Simulation summary

bismuth aluminum oxide BiAlO3 in #54, (010) face
functional: r²SCAN
ionisation energy: 4.86 eV

zinc cyanamide(100) surface in #119
functional: r²SCAN
ionisation energy: 5.91 eV

RbCu2PaS4 in Cmcm, (001) surface
functional: r²SCAN
ionisation energy: 2.84 eV

lead bismuth oxide PbBi2O4 in #12, (001) face
functional: r2SCAN+rVV10
ionisation energy: 4.26 eV

SmScSeS2(110) surface in #33
functional: r²SCAN
remark: 4f levels left out
ionisation energy: 5.42 eV

Ni(BF4)F(100) surface in #2
functional: r2SCAN+U+rVV10
ionisation energy: 9.25 eV

magnesium tin oxide MgSn2O5 in #63, (110) face
functional: r²SCAN
ionisation energy: 7.03 eV

InAlF4 in C2/c, (100) surface
functional: r²SCAN
ionisation energy: 5.06 eV

CsXe34I(11-20) surface in #187
functional: r2SCAN+rVV10
ionisation energy: 3.74 eV

iron chromium oxide Fe2Cr3O12 in #2, (01-1) face
functional: r2SCAN+U+rVV10
ionisation energy: 7.95 eV

Sn7Nb12O44 in P-1, (010) surface
functional: r²SCAN
ionisation energy: 8.11 eV

yttrium(III) sulfide(010) surface in #70
functional: r²SCAN
ionisation energy: 5.54 eV

calcium strontium orthosilicate(010) surface in #14
functional: r²SCAN
ionisation energy: 4.70 eV

orthorhombic strontium orthosilicate(001) surface
functional: r²SCAN
ionisation energy: 4.47 eV

Lu2CdSe4 in Pnma, (100) surface
functional: r2SCAN+rVV10
ionisation energy: 6.39 eV

WTe2S2O15 in Cc, (100) surface
functional: r2SCAN+D4
ionisation energy: 9.63 eV

cesium copper thorium telluride CsCuThTe3 in #63, (010) face
functional: r2SCAN+rVV10
ionisation energy: 2.74 eV

beryllium chromium selenide Be11CrSe12 in #43, (010) face
functional: r²SCAN
ionisation energy: 5.68 eV

strontium thiogallate(121) surface in #70
functional: r2SCAN+rVV10
ionisation energy: 5.65 eV

strontium palladium tin oxide SrPdSn2O6 in #65, (021) face
functional: r2SCAN+rVV10
ionisation energy: 4.37 eV

YBiTeO6(010) surface in #19
functional: r²SCAN
ionisation energy: 5.85 eV

GeSiS3 in P21/c, (100) surface
functional: r²SCAN
ionisation energy: 6.06 eV

potassium copper hafnium selenide KCuHfSe3 in #62, (100) face
functional: r²SCAN
ionisation energy: 2.38 eV

Zr2ON2 in Ibca, (111) surface
functional: r²SCAN
ionisation energy: 5.21 eV

barium hafnium nitride BaHfN2 in #166, (0001) face
functional: r²SCAN
ionisation energy: 1.56 eV

scandium titanium oxide Sc2TiO5 in #36, (110) face
functional: r²SCAN
ionisation energy: 6.41 eV

Li4Sr3Mg2Sb2S4(01-13) surface in #164
functional: r2SCAN+rVV10
ionisation energy: 3.41 eV

ZrSeS(0001) surface in #162
functional: r2SCAN+rVV10
ionisation energy: 6.29 eV

Zn6O5F2(001) surface in #119
functional: r²SCAN
ionisation energy: 7.87 eV

KLiAgSbSe2S2 in C2, (100) surface
functional: r2SCAN+rVV10
ionisation energy: 5.62 eV

tin niobium oxide Sn2Nb2O7 in #2, (100) face
functional: r2SCAN+rVV10
ionisation energy: 5.60 eV

cerium tin oxide CeSn3O8 in #13, (211) face
functional: r²SCAN
ionisation energy: 7.17 eV